Crystal  Space group  Case  Theory  Remark  Total (electronic + ionic) dielectric constant
Cs2SiCl5I  I4mm  -  GGA-PBEsol  -  6.9
K1 Sc1 Se2  R-3m  -  GGA-PBEsol  -  15.1
YSc3O8  Cm  -0.8% biaxial strain in the (010) plane  GGA-PBEsol  -  13.1
Pb2Zn2Se3Te  Pm  -  GGA-PBEsol  doubtful  18.5